TM gives substitutional cobalt (Co_W) (14-fold site) in wolfram (Pm-3n, #223) (1 in 32) a D(E) averaged from about 0.4 eV below to about 0.4 eV above E_F of 0.472 states/eV per atom, a DOS spin polarization near E_F of -2.87 %, a total spin magnetic moment of the cell of 2.023 μ_B and a maximum local spin moment of 1.434 μ_B.
r2SCAN predicts that substitutional lutetium (Lu_Sn) in α-elemental tin (6.25% Lu) has an a of 6.626 Å, an average distance from the dopant site to its 4 nearest neighbors of 2.925 Å and a change in cell volume per atom of 2.727 %.
r2SCAN predicts that ordered Ba0.75Ca0.25(110) (P4/mmm, #123) (10.1 Å film) has a surface formation energy of 0.35 J/m².
PBEsol predicts that VNi2Si3 (P-4m2, #115) has a VRH shear modulus G of 70.87 GPa, a Hill Young's modulus E_H of 186.9 GPa, a c11 of 289.8 GPa, a c12 of 70.53 GPa, a c13 of 140.5 GPa and a c33 of 269.1 GPa.
vdW-DF-cx gives Pb substituting for Bi in IrBiSe (P213) (1 in 8) (remark: doubtful: it includes the strain energy of another functional's geometry) a ΔE_sub of 0.64 eV.
PBEsol predicts that SrSbS2I(110) (P21/m, #11) (4.2 Å film) has a surface formation energy of 0.17 J/m².
MACE-MPA-0 (machine-learned potential) gives Sc3O (R-3c) a cell volume per atom of 17.8 A^3/atom.
TASK gives SrBe2N2(100) (I4/mcm, #140) (5.6 Å film) an electron affinity (EA) of 1.33 eV.
PBEsol gives a neutral missing selenium atom (v_Se) (site 2 of 5) in ordered CdS0.25Se0.625Te0.125 (Cm, #8) (32-atom cell, from the pure elements) a formation energy E_f of 2.59 eV.
r2SCAN predicts that a substitutional phosphorus impurity at the antimony site (P_Sb) (4-fold site) in BaPdZnSb2 (Cmme, #67) (1 in 12) has a ΔE_sub of 0.31 eV.
MGGAC predicts that Sc6Sb3AsSe2 (C2/m, #12) has a D(E) averaged from about 0.4 eV below to about 0.4 eV above E_F of 0.360 states/eV per atom.
PBEsol predicts that TiNb2Zn6(10-10) (P6/mmm, #191) (12.6 Å film) has a WF of 4.82 eV.
r2SCAN gives a neutral missing germanium atom (v_Ge) (next to 4 Ge) in SnGe2C (P-6m2, #187) (32-atom cell) an average outward movement of the atoms coordinating the defect site of -0.269 Å and a largest host-atom relaxation distance of 0.377 Å.
r2SCAN gives a substitutional tantalum impurity at the zirconium site (Ta_Zr) in Y5Zr3N8 (R-3m, #166) (1 in 6) a ΔE_sub of 1.86 eV.
HSE06 predicts that a substitutional iodine impurity at the sulfur site (I_S) in germanium disulphide (I-42d, #122) (1 in 20) has a ΔE_sub of 1.46 eV.
HSE06 gives RhAuIn4(101) (P4/mmm, #123) (11.1 Å film) a WF of 4.00 eV.
Measurements on undoped BeS (F-43m) find a band gap of 5.5 eV. MGGAC gives a substitutional tin impurity at the beryllium site (Sn_Be) in zinc-blende beryllium monosulfide (F-43m, #216) (1 in 27) a calculated largest energy gap near the Fermi level of 2.481 eV and a calculated E_LUMO − E_HOMO of 0.855 eV.
HSE06 predicts that the neutral oxygen interstitial (O_i) in Pt2Pd9Ag (P4/mmm, #123) (24-atom cell) has a D(E) averaged from about 0.4 eV below to about 0.4 eV above E_F of 0.905 states/eV per atom.
LDA gives Al substituting for Bi in skippenite (Bi2Se2Te) (R-3m) (1 in 14) (remark: doubtful: it includes the strain energy of another functional's geometry) a ΔE_sub of -0.62 eV.
PET-OMat-S (machine-learned potential) predicts that neutral chromium on the phosphorus site (Cr_P) (site 1 of 3) in La2CrIr3P4 (P-4m2, #115) (30-atom cell, from the pure elements) (remark: not the ground state) has a formation energy E_f of 1.98 eV.
HLE17 gives BaZrN2(100) (P4/nmm, #129) (6.2 Å film) a VBM depth below vacuum of 3.48 eV.
PBEsol predicts that ordered Sc2Hf2.5Zr0.5Co2 (P1, #1) has a D(E) averaged from about 0.4 eV below to about 0.4 eV above E_F of 1.117 states/eV per atom and a formation energy referenced to the C2/m phases of Sc2Zr3Co2 and Sc2Hf3Co2 of 0.876 meV atom⁻¹.
r2SCAN+D3(BJ) predicts that Hf6Te7Se5 (Pm) has a calculated band gap E_g of 0.00 eV.
PBEsol gives a (11-20) thin film of MnCuGa (about 8 Å thick, with Ag for the outermost Cu) a WF of 4.72 eV.